First-principles data

1. gas-phase reaction CH3C(O)CHCCH2 → CH3CO + CH2CCH: a collision-limit estimate on PBE0-D3(BJ) with Lindemann falloff (remark: not checked against measurements) log k upper limit (base 10, k in s⁻¹) at 300 °C and 100 Pa N2 -9.4
2. gas-phase reaction MoH2Cp2 → MoCp2 + H2: transition-state theory on PBE0-D3(BJ)//ωB97M-V with Lindemann falloff (remark: the same calculation in ωB97M-V missed its lab check on main-group rates; a bond opens before this saddle, over an unknown barrier; the products need a change of spin) log k upper limit (base 10, k in s⁻¹) at 300 °C and 100 Pa N2 1.2
3. gas-phase reaction Al(N(CH3)2)Br2 → AlBr2 + N(CH3)2: a collision-limit estimate on ωB97M-V//PBE0-D3(BJ) with Lindemann falloff (remark: not checked against measurements) log k upper limit (base 10, k in s⁻¹) at 300 °C and 100 Pa N2 -15.4
4. gas-phase reaction CH3NCHC(CH2)OH → CH2NCHC(CH2)OH + H: a collision-limit estimate on CCSD(T)//PBE0-D3(BJ) with Lindemann falloff (remark: not checked against measurements) log k upper limit (base 10, k in s⁻¹) at 300 °C and 100 Pa N2 -15.7
5. gas-phase reaction SiCl2 → SiCl + Cl: a collision-limit estimate on ωB97M(2)//PBE0-D3(BJ) with Lindemann falloff (remark: not checked against measurements) log k upper limit (base 10, k in s⁻¹) at 300 °C and 100 Pa N2 -29.5
6. the gas-phase reaction Ir(EtCp)(cod) → Ir(EtCp) + cod, cod: 1,5-cyclooctadiene: a collision-limit estimate on CCSD(T)//PBE0-D3(BJ) with Lindemann falloff (remark: not checked against measurements; the products need a change of spin) log k upper limit (base 10, k in s⁻¹) at 300 °C and 100 Pa N2 -23.8
7. gas-phase reaction PtCl2(CO)2 → PtCl2(CO) + CO: a collision-limit estimate on r2SCAN-D4//PBE0-D3(BJ) with Lindemann falloff (remark: not checked against measurements) log k upper limit (base 10, k in s⁻¹) at 300 °C and 100 Pa N2 -0.8
8. the gas-phase reaction WO2I → WO2 + I: a collision-limit estimate on r2SCAN-D4//PBE0-D3(BJ) with Lindemann falloff (remark: not checked against measurements) log k upper limit (base 10, k in s⁻¹) at 300 °C and 100 Pa N2 -18.0
9. gas-phase reaction Ru(acac)2(CO)2 → Ru(acac)2(CO) + CO, acac: acetylacetonate: a collision-limit estimate on r2SCAN-D4//PBE0-D3(BJ) with Lindemann falloff (remark: not checked against measurements) log k upper limit (base 10, k in s⁻¹) at 300 °C and 100 Pa N2 0.0
10. gas-phase reaction ScCl3 → ScCl2 + Cl: a collision-limit estimate on CCSD(T)//PBE0-D3(BJ) with Lindemann falloff (remark: not checked against measurements) log k upper limit (base 10, k in s⁻¹) at 300 °C and 100 Pa N2 -31.2
11. the gas-phase reaction Al(N(CH3)2)2Cl → Al(N(CH3)2)2 + Cl: a collision-limit estimate on r2SCAN-D4//PBE0-D3(BJ) with Lindemann falloff (remark: not checked against measurements) log k upper limit (base 10, k in s⁻¹) at 300 °C and 100 Pa N2 -28.3
12. gas-phase reaction BH2F → BHF + H: a collision-limit estimate on ωB97M-V//PBE0-D3(BJ) with Lindemann falloff (remark: not checked against measurements) log k upper limit (base 10, k in s⁻¹) at 300 °C and 100 Pa N2 -28.3
13. the gas-phase reaction Al(C2H5)2Br → Al(C2H5)(CH2)Br + CH3: a collision-limit estimate on r2SCAN-D4//PBE0-D3(BJ) with Lindemann falloff (remark: not checked against measurements) log k upper limit (base 10, k in s⁻¹) at 300 °C and 100 Pa N2 -9.2
14. gas-phase reaction AlH2(MeCp) → AlH3 + cyclo[C(CH2)CHCHCHCH]: transition-state theory on CCSD(T)//PBE0-D3(BJ) with Lindemann falloff (remark: the same calculation in ωB97M-V missed its lab check on main-group rates; the saddle lies below the separated products; a bond opens before this saddle, over an unknown barrier) log k upper limit (base 10, k in s⁻¹) at 300 °C and 100 Pa N2 -4.4
15. gas-phase reaction Sc(MeCp)3 → Sc(cyclo[C(CH2)CHCHCHCH])(MeCp) + MeCpH, MeCpH: 1-methylcyclopentadiene: transition-state theory on CCSD(T)//PBE0-D3(BJ) with Lindemann falloff (remark: the same calculation in ωB97M-V missed its lab check on main-group rates; the saddle lies below the separated products; a bond opens before this saddle, over an unknown barrier) log k upper limit (base 10, k in s⁻¹) at 300 °C and 100 Pa N2 -4.0
16. gas-phase reaction CH2NH → CH2N + H: a collision-limit estimate on ωB97M-V//PBE0-D3(BJ) with Lindemann falloff (remark: not checked against measurements) log k upper limit (base 10, k in s⁻¹) at 300 °C and 100 Pa N2 -20.4
17. gas-phase reaction MoH2(EtCp)2 → MoH(EtCp)2 + H: a collision-limit estimate on PBE0-D3(BJ) with Lindemann falloff (remark: not checked against measurements) log k upper limit (base 10, k in s⁻¹) at 300 °C and 100 Pa N2 -7.7
18. gas-phase reaction Al(CH3CH(CH2)CH3)2(MeCp) → Al(CH3CH(CH2)CH3)(MeCp) + CH3CH(CH2)CH3: a collision-limit estimate on ωB97M-V//PBE0-D3(BJ) with Lindemann falloff (remark: not checked against measurements) log k upper limit (base 10, k in s⁻¹) at 300 °C and 100 Pa N2 -8.4
19. gas-phase reaction CHCCHCCCHCHO → CHCCHCCCHCO + H: a collision-limit estimate on PBE0-D3(BJ) with Lindemann falloff (remark: not checked against measurements) log k upper limit (base 10, k in s⁻¹) at 300 °C and 100 Pa N2 -9.6
20. gas-phase reaction Cu(P(CH3)3)(acac) → Cu(acac) + P(CH3)3, acac: acetylacetonate: a collision-limit estimate on PBE0-D3(BJ) with Lindemann falloff (remark: not checked against measurements) log k upper limit (base 10, k in s⁻¹) at 300 °C and 100 Pa N2 1.4
21. gas-phase reaction SiI(CH3)3 → SiI(CH3)2 + CH3: a collision-limit estimate on ωB97M-V//PBE0-D3(BJ) with Lindemann falloff (remark: not checked against measurements) log k upper limit (base 10, k in s⁻¹) at 300 °C and 100 Pa N2 -16.4
22. the gas-phase reaction Zn(C2H5)F → ZnF + C2H5: a collision-limit estimate on ωB97M(2)//PBE0-D3(BJ) with Lindemann falloff (remark: not checked against measurements) log k upper limit (base 10, k in s⁻¹) at 300 °C and 100 Pa N2 -9.1
23. the gas-phase reaction HCHO → HCO + H: a collision-limit estimate on ωB97M(2)//PBE0-D3(BJ) with Lindemann falloff (remark: not checked against measurements) log k upper limit (base 10, k in s⁻¹) at 300 °C and 100 Pa N2 -22.2
24. the gas-phase reaction Ni(CH2CHCH2)Cp → Ni + cyclo[CH(CH2CHCH2)CHCHCHCH]: transition-state theory on r2SCAN-D4//PBE0-D3(BJ) with Lindemann falloff (remark: the same calculation in ωB97M-V missed its lab check on main-group rates; the saddle lies below the separated products; a ground state's spin is unsure; the products need a change of spin) log k upper limit (base 10, k in s⁻¹) at 300 °C and 100 Pa N2 -20.3
25. gas-phase reaction Al(iPr-amd)(CH3)2 → Al(CH3)3 + CH3CH(CH3)NCNCH(CH3)CH3, iPr-amd: N,N'-diisopropylacetamidinate: transition-state theory on CCSD(T)//PBE0-D3(BJ) with Lindemann falloff (remark: the same calculation in ωB97M-V missed its lab check on main-group rates; the saddle lies below the separated products; a bond opens before this saddle, over an unknown barrier) log k upper limit (base 10, k in s⁻¹) at 300 °C and 100 Pa N2 -9.6
26. gas-phase reaction SiI3OCH(CH2N(CH3)2)(CH3) → SiI3OCH(CH2NCH3)(CH3) + CH3: a collision-limit estimate on CCSD(T)//PBE0-D3(BJ) with Lindemann falloff (remark: not checked against measurements; a species has a lower, rearranged form) log k upper limit (base 10, k in s⁻¹) at 300 °C and 100 Pa N2 -9.0
27. the gas-phase reaction WOCl3 → WCl3 + O: a collision-limit estimate on CCSD(T)//PBE0-D3(BJ) with Lindemann falloff (remark: not checked against measurements) log k upper limit (base 10, k in s⁻¹) at 300 °C and 100 Pa N2 -44.8
28. the gas-phase reaction cyclo[C(CH3)(SiI3)CHCHCHCH] → cyclo[C(CH3)(SiI2)CHCHCHCH] + I: a collision-limit estimate on CCSD(T)//PBE0-D3(BJ) with Lindemann falloff (remark: not checked against measurements) log k upper limit (base 10, k in s⁻¹) at 300 °C and 100 Pa N2 -9.4
29. gas-phase reaction RuCl2(CO)3 → RuCl2(CO)2 + CO: a collision-limit estimate on CCSD(T)//PBE0-D3(BJ) with Lindemann falloff (remark: not checked against measurements) log k upper limit (base 10, k in s⁻¹) at 300 °C and 100 Pa N2 4.2
30. the gas-phase reaction Al(Me-amd)(CH3)2 → Al(Me-amd)(CH3) + CH3, Me-amd: N,N'-dimethylacetamidinate: a collision-limit estimate on CCSD(T)//PBE0-D3(BJ) with Lindemann falloff (remark: not checked against measurements) log k upper limit (base 10, k in s⁻¹) at 300 °C and 100 Pa N2 -13.8
31. gas-phase reaction NbI5 → NbI4 + I: a collision-limit estimate on ωB97M-V//PBE0-D3(BJ) with Lindemann falloff (remark: not checked against measurements; unsure, as CCSD(T) disagrees) log k upper limit (base 10, k in s⁻¹) at 300 °C and 100 Pa N2 4.9
32. gas-phase reaction [CH3][N]1[SiH]2[N]([CH3])[C]12[CH3] → [CH3][N]1[SiH]2[N][C]12[CH3] + CH3: a collision-limit estimate on PBE0-D3(BJ) with Lindemann falloff (remark: not checked against measurements) log k upper limit (base 10, k in s⁻¹) at 300 °C and 100 Pa N2 -6.5